Computed values

Q: What does r²SCAN give for Ag2ZnGeSe3Te (space group Cm, monoclinic)?
A: The ⟨d⟩ from the Zn site to its 4 NNs is 2.539 Å.

Q: What does r²SCAN give for ZnSnAs2 (space group Cm, monoclinic)?
A: The ⟨d⟩ from the Zn site to its 4 NNs is 2.477 Å.

Q: What does r²SCAN give for Cs2CaZn2Te4 (space group C2/m)?
A: The ⟨d⟩ from the Zn site to its 4 NNs is 2.717 Å.

Q: What does r²SCAN give for Zn2Ge2As3P (space group C2)?
A: The ⟨d⟩ from the Zn site to its 4 NNs is 2.428 Å.

Task: estimate the r²SCAN result for CdZn4Se3Te2 (space group Cm, monoclinic).
Answer: ⟨d⟩ from the Zn site to its 4 NNs 2.530 Å

Task: estimate the GGA-PBEsol result for Zn3AsCl2Br (space group Pm, monoclinic).
Answer: ⟨d⟩ from the Zn site to its 4 NNs 2.418 Å

Q: What does HSE give for Ag2ZnSiSe2Te2 (space group C2, monoclinic)?
A: The ⟨d⟩ from the Zn site to its 4 NNs is 2.609 Å.

Q: What does HSE give for ZnBe2S3 (space group Cc, monoclinic)?
A: The ⟨d⟩ from the Zn site to its 4 NNs is 2.321 Å.